Q: What does r²SCAN (our DFT code) give for oxygen on a monolayer of Re on Pt on Re(0001) at +1% strain?
A: The adsorption energy ΔE_O at θ = 1/4 ML is -3.75 eV, the differential O chemisorption energy (1/4 → 1/2 ML) is -3.72 eV, the ΔE_ads(O, 1/2 → 1 ML) is -3.34 eV and the wavenumber of the perpendicular mode of adsorbed O at 1/4 ML is 516 cm^-1.

Task: estimate the PET-MAD (a learned potential) result for a (11-23) ruthenium grain boundary with sulfur in interstice 2 and the compressed host atom removed.
Answer: grain boundary segregation energy per defect -1.21 eV, γGB 1.53 J/m² and GB expansion eGB 0.811 Å

Task: estimate the a tunnelling model on HSE06 + SOC result for silicon contacted by amorphous Ti0.50Si0.50 (sample 11) with As in place of Si at site 1 of plane 4 (4 neighboring Si atoms).
Answer: base-10 logarithm of the contact resistivity in Ω·cm² -9.39

Task: estimate the PET-MAD (a learned potential, unrelaxed) result for B for Si in the film (site 2, with 4 Ti and 2 Si as neighbours) at a contact of amorphous Ti0.50Si0.50 on Si, sample 14.
Answer: E_seg (bulk → site) -0.746 eV

Q: What does r2SCAN meta-GGA give for a-Ti0.50Si0.50/Si (wide contact sample 8, dopant: S_Si, plane 4, site 6, NN: 4 Si)?
A: The volume expansion caused by the dopant is 3.73 Å³, the residual energy E_res after removing the dopant is 0.0010 eV and the absolute residual ΔV after dopant removal is 0.48 Å³.

Q: What does PET-MAD (a learned potential) give for oxygen on a monolayer of Al on Li on Al(111) at +7% strain?
A: The adsorption energy ΔE_O at θ = 1/4 ML is -5.37 eV, the differential O chemisorption energy (1/4 → 1/2 ML) is -5.68 eV, the ΔE_ads(O, 1/2 → 1 ML) is -6.47 eV and the wavenumber of the perpendicular mode of adsorbed O at 1/4 ML is 271 cm^-1.

Q: What does PET-MAD (a learned potential) give for Si hopping along Ge(for Si³⁺)-O-Ge(for Si⁴⁺) at a Si(110)/SiO2 interface, model D (across 3: Si-O-Si 125°) at -3.0% strain?
A: The final-state energy relative to the initial state of the hop is 0.875 eV and the migration barrier is 1.24 eV.

Q: What does PET-MAD (a learned potential) give for H hopping along O-Al(for Si⁴⁺)-S(for O) in amorphous SiO2, model A (around 12: Si-O-Si 123° and 154°)?
A: The final-state energy relative to the initial state of the hop is 0.191 eV and the migration barrier is 0.792 eV.

Q: What does r²SCAN (VASP, on a learned potential's structure, coarse mesh) give for a Σ19(116) grain boundary in Ir, second form, with its tight atom taken out?
A: The grain boundary segregation energy per defect is -1.21 eV and the γGB is 2.11 J/m².

Q: What does r²SCAN (VASP, relaxed, spin orbit: False) give for In for Si in plane 2 (site 2, with 1 Ti and 4 Si as neighbours) at a contact of amorphous Ti0.50Si0.50 on Si, sample 26?
A: The E_seg (bulk → site) is -1.27 eV, the change in electron Schottky barrier height is 0.140 eV and the volume expansion caused by the dopant is 7.55 Å³.

Q: What does r2SCAN meta-GGA give for a Σ5(210) grain boundary in Cu with S in hole 1?
A: The grain boundary segregation energy per defect is -1.25 eV, the GB expansion eGB is 1.34 Å and the RA product is 0.8458 fΩ m².

Task: estimate the r²SCAN (our DFT code, on a learned potential's structure, lead ang: 28, transmission mesh ang: 130) result for the O-doped Mo Σ3(111) grain boundary (interstitial site 1).
Answer: RA product 0.9113 fΩ m²

Task: estimate the PET-MAD (a learned potential) result for P diffusion via the O–Ge–O path in a-SiO2 with Ge on the Si⁴⁺ site (model D, around site 128, ∠Si–O–Si = 150° and 133°).
Answer: defect formation energy E_form, taking the atom in crystalline silicon as the reference 3.44 eV and migration barrier 0.801 eV

Task: estimate the r²SCAN (VASP, on a learned potential's structure, spin orbit: False) result for the As migration step via Si(+1)–O–Sn (Sn occupying the Si(+4) position) at crossing 34 (164° Si–O–Si angle) of the +4.5%-strained model A Si(110)–SiO2 boundary.
Answer: defect formation energy E_form, taking the atom in crystalline silicon as the reference 2.45 eV and final-state energy relative to the initial state of the hop -0.816 eV

Q: What does r²SCAN (VASP, relaxed) give for arsenic replacing silicon at site 1 (surrounded by 1 Ge and 3 Si) in atomic layer 1 of sample 3 of an amorphous Ti0.33(Si,Ge)0.67 contact on Si0.5Ge0.5?
A: The E_seg (bulk → site) is -0.786 eV, the change in electron Schottky barrier height is -0.363 eV and the volume expansion caused by the dopant is 1.32 Å³.

Q: What does a tunnelling model on r²SCAN (VASP, relaxed) give for silicon contacted by amorphous Mo0.33Si0.67 (sample 2) with Sn in place of Si at site 1 of plane 4 (4 neighboring Si atoms)?
A: The base-10 logarithm of the contact resistivity in Ω·cm² is -9.26.

Q: What does r²SCAN (our DFT code, on a learned potential's structure) give for a Σ3(111) grain boundary in Mo with C in hole 1?
A: The RA product is 1.145 fΩ m².

Q: What does PET-MAD (a learned potential) give for oxygen on a monolayer of Re on Pt on Pd(111) at -4% strain?
A: The adsorption energy ΔE_O at θ = 1/4 ML is -4.11 eV, the differential O chemisorption energy (1/4 → 1/2 ML) is -3.92 eV, the ΔE_ads(O, 1/2 → 1 ML) is -3.68 eV and the wavenumber of the perpendicular mode of adsorbed O at 1/4 ML is 568 cm^-1.

Task: estimate the kinetic Monte Carlo on BEEF-vdW (Quantum ESPRESSO) result for O-covered Zr(0001) prepared by dosing 1 L of O2 at 450 K.
Answer: O_ads coverage 0.22 ML

Task: estimate the BEEF-vdW (Quantum ESPRESSO) result for atomic oxygen on the Ir monolayer supported on Ag/Pd(111).
Answer: adsorption energy ΔE_O at θ = 1/4 ML -2.50 eV, differential O chemisorption energy (1/4 → 1/2 ML) -1.78 eV, ΔE_ads(O, 1/2 → 1 ML) -0.727 eV and ΔWF at 1/4 ML coverage 0.07 eV

Q: What does PET-MAD (a learned potential) give for an O-covered Re monolayer on Re/Ta(110) under a strain of -4.9%?
A: The adsorption energy ΔE_O at θ = 1/4 ML is -4.69 eV, the differential O chemisorption energy (1/4 → 1/2 ML) is -4.48 eV, the ΔE_ads(O, 1/2 → 1 ML) is -3.80 eV and the wavenumber of the perpendicular mode of adsorbed O at 1/4 ML is 524 cm^-1.

Task: estimate the PET-MAD (a learned potential, grain ang: 16, relaxed ang: 12) result for the Σ3(111) GB in W with interstitial B at site 1 in a 3× supercell.
Answer: grain boundary segregation energy per defect -2.76 eV, γGB 1.52 J/m² and GB expansion eGB 0.421 Å

Task: estimate the PET-MAD (a learned potential) result for P hopping along Si³⁺-O-Si⁴⁺ at a rough Si(001)/SiO2 interface (across 2: Si-O-Si 124°) with charge +1.
Answer: form. energy (ref. atom in c-Si and same-charge host) 5.39 eV and final-state energy relative to the initial state of the hop -0.141 eV

Task: estimate the a tunnelling model on HSE06 (VASP, unrelaxed) result for silicon contacted by amorphous Ni0.50Si0.50 (sample 3) with Ga in place of Si at site 1 of plane 3 (4 neighboring Si atoms).
Answer: base-10 logarithm of the contact resistivity in Ω·cm² -9.40